Simulation summary

According to HISS, an O vacancy–NH complex near the amorphous SiO2/amorphous InGaZnO4 interface (model 2) (distance from interface 2 into the amorphous InGaZnO4: 1.3 Å) (remark: one site in one model; the passivant doesn't stay bonded at the defect; the defect moves or rebonds away from this site; includes a wider rearrangement of the stack; an unsure charge correction; the same calculation in HSE06 missed its lab check) has a thermodynamic transition level ε(+6/+5) relative to the valence band maximum of amorphous InGaZnO4 of 1.80 eV.